| Formula | Symmetry | System | Theory | Remark | Result |
|---|---|---|---|---|---|
| CuBa2O3 | Immm | - | LDA+SOC | - | electronic DOS in a window of about ±0.4 eV centered on the Fermi energy 0.129 states/eV per atom |
| PtCoSi | P4/nmm | - | HSE06 | - | electronic DOS in a window of about ±0.4 eV centered on the Fermi energy 0.388 states/eV per atom |
| Ag3FeC6N6 | P-31m | - | r²SCAN | - | electronic DOS in a window of about ±0.4 eV centered on the Fermi energy 0.309 states/eV per atom; near-EF spin polarization -67.14 %; largest local spin magnetic moment μ_spin 0.840 μB |
| BiCs2F6 | P-3m1 | - | r2SCAN+D3(BJ)-ATM+SOC | doubtful: the average over energy may be far from the value at the Fermi level itself, and can even change the other way | electronic DOS in a window of about ±0.4 eV centered on the Fermi energy 0.305 states/eV per atom |
| NiV2Si2 | C2/m | - | optB86b-vdW | - | electronic DOS in a window of about ±0.4 eV centered on the Fermi energy 0.666 states/eV per atom |
| Sn3AuSb | P1 | - | MS-PBEl | - | electronic DOS in a window of about ±0.4 eV centered on the Fermi energy 0.439 states/eV per atom |
| InAu2PdCo | P3m1 | - | r2SCAN+rVV10 | - | electronic DOS in a window of about ±0.4 eV centered on the Fermi energy 0.464 states/eV per atom; largest local spin magnetic moment μ_spin 2.140 μB |
| Ti2TaMoSi4 | Pmm2 | neutral Mo vacancy, 32-atom cell | MS2 | - | electronic DOS in a window of about ±0.4 eV centered on the Fermi energy 0.548 states/eV per atom |
| NbZr4C5 | R-3m | point defect N_{C} (site 1 of 3), 20% N | PBEsol | - | electronic DOS in a window of about ±0.4 eV centered on the Fermi energy 0.252 states/eV per atom |
| Ag15Pd | P-6m2 | point defect Ag_{i} (q = 0), 32-atom cell | r²SCAN | - | electronic DOS in a window of about ±0.4 eV centered on the Fermi energy 0.272 states/eV per atom |
| PtRhCa6 | Amm2 | point defect Ca_{i} (q = 0), 24-atom cell | TM | - | electronic DOS in a window of about ±0.4 eV centered on the Fermi energy 0.650 states/eV per atom |
| MgFeCr4O8 | Imm2 | neutral Fe-on-Cr antisite (site 2 of 2), 28-atom cell | r²SCAN | - | electronic DOS in a window of about ±0.4 eV centered on the Fermi energy 0.161 states/eV per atom; near-EF spin polarization -35.27 %; total magnetization of the cell 6.981 μB; largest local spin magnetic moment μ_spin 3.822 μB |
| Sn2TaZrSe8 | P2/m | point defect V_{Se} (q = 0) (next to 2 Sn and 1 Ta), 36-atom cell | rVV10 | - | electronic DOS in a window of about ±0.4 eV centered on the Fermi energy 0.264 states/eV per atom |
| Sn3In5Au4 | Cm | point defect Al_{In} (site 3 of 5), 1 in 15 | r2SCAN+SOC | - | electronic DOS in a window of about ±0.4 eV centered on the Fermi energy 0.320 states/eV per atom |
| Ta5Hf2C7 | R-3m | - | SCAN+rVV10 | - | electronic DOS in a window of about ±0.4 eV centered on the Fermi energy 0.271 states/eV per atom |
| AlFe8Nb2Ta | P3m1 | point defect Co_{Fe} (site 2 of 4), 1 in 24 | r2SCAN+rVV10 | - | electronic DOS in a window of about ±0.4 eV centered on the Fermi energy 0.783 states/eV per atom; near-EF spin polarization 16.96 %; total magnetization of the cell 47.3 μB; largest local spin magnetic moment μ_spin 2.476 μB |